MoVS2Se2 in P-6m2, +1.5% biaxial strain in the (0001) plane, other dimensions held | PBE+D3(BJ) | net magnetic moment μ 0.1 μB/atom
quartz (SiO2) in P3121 | PBE | lowest zone-center optical phonon frequency (negative if imaginary) 115.4 cm-1